MnFeAl [P6_3/mmc, #194]
functional: r²SCAN
D_calc: 5.71 g/cm³
energy relative to the most stable decomposition products: 68 meV per atom
cohesive energy: 3.99 eV per atom
N(EF): 0.28 per eV per atom

Rb2K2ZrPo4 [C2/c, #15]
functional: r²SCAN
D_calc: 4.57 g/cm³
energy relative to the most stable decomposition products: -3 meV per atom
cohesive energy: 3.00 eV per atom

CaLa2ZrSe6 [Pnnm, #58]
functional: r²SCAN
D_calc: 5.57 g/cm³
energy relative to the most stable decomposition products: 33 meV per atom
cohesive energy: 5.18 eV per atom

Al2GeSb2 [I4_1md, #109]
functional: r2SCAN+rVV10
D_calc: 4.39 g/cm³
energy relative to the most stable decomposition products: 70 meV per atom
cohesive energy: 3.55 eV per atom